Calculated properties

* MnMo (space group Cmme), (010) surface: r2SCAN γ<sub>surf</sub> 2.24 J m⁻²
* Zn3O (space group Pc): r2SCAN heat of formation -0.77 eV atom⁻¹
* Hf11N12 (space group R-3m), (20-25) surface: r2SCAN γ<sub>surf</sub> 1.92 J m⁻²
* AgCu<sub>2</sub>In<sub>3</sub> (space group P31m): r2SCAN magnetic moment per atom 0.00 μB per atom
* NiHf2O6 (space group P2/c): r2SCAN+U magnetic moment per atom 0.00 μB per atom
* ordered K<sub>0.25</sub>Na<sub>0.75</sub>O<sub>2</sub> (space group C2/m): r2SCANh heat of formation -0.87 eV atom⁻¹
* Bi<sub>3</sub>InZn<sub>3</sub> (space group P-62m): r2SCAN+rVV10 magnetic moment per atom 0.00 μB per atom
* Mn<sub>8</sub>Ta<sub>3</sub>V (space group P3m1): r2SCAN density 10.45 g/cm^3, ΔE vs. competing phases 79 meV atom⁻¹, atomisation energy per atom 4.56 eV atom⁻¹, DOS at E<sub>F</sub> 0.79 per eV per atom